Simulation summary

| formula | functional | remark | ZPE-uncorrected reaction energy (electronic energies only) [eV] | ΔG at 200 °C with each gas at 1 bar [eV] | ΔG at 300 °C with each gas at 1 bar [eV] | ΔG at 400 °C with each gas at 1 bar [eV] |
|---|---|---|---|---|---|---|
| reaction 6 MoOCl3(g) → Mo(s) + 4 MoOCl4(g) + MoO2Cl2(g) | r²SCAN+rVV10//rev-vdW-DF2 | this method missed its lab check, putting depositions too far uphill | -0.24 | 1.70 | 2.09 | 2.48 |